Calculated properties

N,N'-dimethylacetamidinate transfer from adsorbed Al(N(CH3)2)(Me-amd) to the Al/Ru-terminated RuAl(110) surface leaving adsorbed Al(N(CH3)2), Me-amd: N,N'-dimethylacetamidinate
functional: rev-vdW-DF2
remark: this method puts whole depositions too far uphill
surface reaction energy ΔE, each adsorbate in its own cell: 0.34 eV